With hybrid DFT (HSE06), we obtain for the Ge_Si–O_C center in 4H-CSi (4H polytype, charge +1, spin 1/2, on the hexagonal site of C and the quasi-cubic site of Si, about Cs symmetry, nucleus: C with 3 Si at 1.87 to 1.88 Å and 1 Ge at 1.93 Å, 1.93 Å from the atom with the most spin, mean of 2 alike) a ¹³C Fermi contact term a of 7.12 MHz, a dipolar ¹³C hyperfine coupling constant T (A∥ = a_iso + 2T) of 3.82 MHz, a net unpaired spin inside the atomic Voronoi polyhedron of 0.040 electrons, a s-projected spin magnetization within the atom's PAW sphere of 0.002 electrons and an atomic p spin population ρ_p (PAW sphere) of 0.013 electrons.